Task: estimate the DFT (r2SCAN) result for Ba2Sb2O5 (P2_1/c).
Answer: E_f -2.22 eV/atom

Q: What does DFT (r2SCAN) give for Mg3ZrCo8 (R3m)?
A: The E_f is -0.07 eV/atom.

Q: What does r2SCAN+U give for Ni2Se3O8 (C2/c)?
A: The E_f is -1.01 eV/atom.

Task: estimate the r2SCAN+rVV10 result for AgCuPdBr6 (P4_2nm).
Answer: E_f -0.36 eV/atom

Task: estimate the DFT (r2SCAN) result for HfZr2Ir (I-42m).
Answer: E_f -0.57 eV/atom

Q: What does DFT (r2SCAN) give for MnNi6Ga (P4/mmm)?
A: The E_f is -0.24 eV/atom.

Q: What does DFT (r2SCAN) give for SrMg4AgIn2 (R-3m)?
A: The E_f is -0.20 eV/atom.

Q: What does DFT (r2SCAN) give for Cs2Zr(AsO4)2 (P-3)?
A: The E_f is -2.19 eV/atom.

Task: estimate the r2SCAN+rVV10 result for PbGdAgSe3 (P2_1/m).
Answer: E_f -1.12 eV/atom

Task: estimate the DFT (r2SCAN) result for La2Co2GaC (Immm).
Answer: E_f -0.35 eV/atom

Q: What does DFT (r2SCAN) give for K3AgHg2F9 (P-3m1)?
A: The E_f is -2.08 eV/atom.

Task: estimate the DFT (r2SCAN) result for La5CoSn2 (Pbam).
Answer: E_f -0.59 eV/atom